## clean hexagonal La2O3(0001), surface O atom (bonded to 6 La; 2.0 Å below the adsorbate-free surface's top heavy atom) beside the adsorbed product of the step MoO2Cl2 → MoO2Cl* + Cl*, 0.83 nm⁻² coverage
r2SCAN+rVV10 results
remark: the product may have lower forms
length of the shortest oxygen–lanthanum bond: 2.58 Å
maximum O–La bond length: 2.93 Å